DFT results

[HSE06 hybrid DFT] KYHf3CN4 (space group R3m): calculated energy gap = 0.8 eV